Crystal & Symmetry & Functional & Remark & Result \\
\hline
Ir$_{3}$Mn$_{2}$Ge & P6$_{3}$/mmc, No. 194 & PBEsol+SOC & not the ground state & theoretical band gap 0.00 eV \\
Ni$_{4}$Zr$_{2}$HfGe$_{2}$Si$_{2}$ & Immm, No. 71 & r2SCAN meta-GGA & - & bulk modulus 174 GPa \\